Calculated properties

With r²SCAN, we obtain for MgOsF6 in R-3 a minimum osmium–fluorine bond distance d_min of 1.95 angstrom and a minimum magnesium–fluorine bond distance d_min of 1.98 angstrom. Calculations on TaZn₂Al in P4/mmm with r²SCAN yield a minimum tantalum–aluminum bond distance d_min of 2.75 angstrom and a minimum Zn–Zn interatomic distance of 2.75 angstrom. Calculations on PuHBr₂ in P6₃/mmc with r2SCAN+rVV10 yield a minimum plutonium–hydrogen bond distance d_min of 2.27 angstrom and a minimum plutonium–bromine bond distance d_min of 2.99 angstrom. Calculations on YSc₂Mg in P4mm with r²SCAN yield a minimum scandium–magnesium bond distance d_min of 3.16 angstrom, a minimum Sc–Sc interatomic distance of 3.19 angstrom and a minimum yttrium–magnesium bond distance d_min of 3.37 angstrom. With r²SCAN, we obtain for Ca₄Th₃PuN₈ in R-3m a minimum plutonium–nitrogen bond distance d_min of 2.42 angstrom, a minimum thorium–nitrogen bond distance d_min of 2.46 angstrom and a minimum calcium–nitrogen bond distance d_min of 2.62 angstrom. With r²SCAN, we obtain for FePd₉Sn₂ in P4/mmm a minimum iron–palladium bond distance d_min of 2.72 angstrom, a minimum Pd–Pd interatomic distance of 2.72 angstrom and a minimum palladium–tin bond distance d_min of 2.81 angstrom. With r2SCAN+rVV10, we obtain for BaSr₂InN in P4/mmm a minimum strontium–nitrogen bond distance d_min of 2.62 angstrom, a minimum barium–nitrogen bond distance d_min of 2.81 angstrom and a minimum barium–indium bond distance d_min of 3.71 angstrom. Calculations on Sc₆SnGe₂Se₃ in C2/m with r²SCAN yield a minimum scandium–germanium bond distance d_min of 2.70 angstrom, a minimum scandium–selenium bond distance d_min of 2.73 angstrom and a minimum scandium–tin bond distance d_min of 2.84 angstrom. With r²SCAN, we obtain for Y₂In₃Si in Pmm2 a minimum indium–silicon bond distance d_min of 2.59 angstrom, a minimum In–In interatomic distance of 2.74 angstrom, a minimum yttrium–silicon bond distance d_min of 3.11 angstrom and a minimum yttrium–indium bond distance d_min of 3.15 angstrom. With r²SCAN, we obtain for MgNiAu₆ in P4/mmm a minimum Au–Au interatomic distance of 2.82 angstrom, a minimum nickel–gold bond distance d_min of 2.83 angstrom and a minimum magnesium–gold bond distance d_min of 2.86 angstrom. With r²SCAN, we obtain for TaRuAs in P-6m2 a minimum ruthenium–arsenic bond distance d_min of 2.45 angstrom and a minimum tantalum–ruthenium bond distance d_min of 2.85 angstrom. With r²SCAN, we obtain for ordered AgSe₀.₅S₀.₅ in Cm a minimum silver–sulfur bond distance d_min of 2.46 angstrom and a minimum silver–selenium bond distance d_min of 2.55 angstrom. Calculations on MgFe3Ru3P4 in P-6m2 with r²SCAN yield a minimum ruthenium–phosphorus bond distance d_min of 2.31 angstrom, a minimum iron–phosphorus bond distance d_min of 2.38 angstrom and a minimum magnesium–phosphorus bond distance d_min of 2.77 angstrom. Calculations on La₂Tc₂O₇ in Fd-3m with r²SCAN yield a minimum technetium–oxygen bond distance d_min of 2.04 angstrom and a minimum lanthanum–oxygen bond distance d_min of 2.28 angstrom. Calculations on Na₂USnS₄ in P2/m with r²SCAN yield a minimum uranium–sulfur bond distance d_min of 2.67 angstrom, a minimum tin–sulfur bond distance d_min of 2.87 angstrom and a minimum sodium–sulfur bond distance d_min of 2.89 angstrom. Calculations on U2Ni3PtSi4 in P-4m2 with r²SCAN yield a minimum nickel–silicon bond distance d_min of 2.27 angstrom, a minimum platinum–silicon bond distance d_min of 2.42 angstrom and a minimum uranium–silicon bond distance d_min of 3.05 angstrom. Calculations on K₂Sr₂NpO₆ in C2/m with r²SCAN yield a minimum neptunium–oxygen bond distance d_min of 2.07 angstrom, a minimum strontium–oxygen bond distance d_min of 2.48 angstrom and a minimum potassium–oxygen bond distance d_min of 2.74 angstrom. With r2SCAN+rVV10, we obtain for C₄H₁₀Cu₂I₂N₂ in C2/c a minimum nitrogen–hydrogen bond distance d_min of 1.02 angstrom, a minimum hydrogen–carbon bond distance d_min of 1.09 angstrom, a minimum nitrogen–copper bond distance d_min of 2.09 angstrom and a minimum copper–iodine bond distance d_min of 2.61 angstrom. With r²SCAN, we obtain for Ba₂MgPt₃Sn₄ in P-4m2 a minimum platinum–tin bond distance d_min of 2.71 angstrom, a minimum magnesium–tin bond distance d_min of 2.82 angstrom and a minimum barium–tin bond distance d_min of 3.58 angstrom. With r2SCAN+U, we obtain for Cu5Mn2O10 in P-1 a minimum manganese–oxygen bond distance d_min of 1.64 angstrom and a minimum copper–oxygen bond distance d_min of 1.87 angstrom. Calculations on C₁₆H₂₆O₂S₂ in P-1 with r2SCAN+rVV10 yield a minimum carbon–hydrogen bond distance d_min of 1.09 angstrom, a minimum C–C interatomic distance of 1.39 angstrom and a minimum oxygen–sulfur bond distance d_min of 1.50 angstrom. With r²SCAN, we obtain for CaMg₅ in F-43m a minimum Mg–Mg interatomic distance of 3.01 angstrom and a minimum calcium–magnesium bond distance d_min of 3.53 angstrom. Calculations on Cs2RbTiF6 in P-1 with r2SCAN+U yield a minimum titanium–fluorine bond distance d_min of 1.94 angstrom, a minimum rubidium–fluorine bond distance d_min of 2.68 angstrom and a minimum cesium–fluorine bond distance d_min of 3.13 angstrom. Calculations on La₂Ni₃Ga₅ in Ibam with r²SCAN yield a minimum nickel–gallium bond distance d_min of 2.44 angstrom and a minimum lanthanum–nickel bond distance d_min of 3.09 angstrom.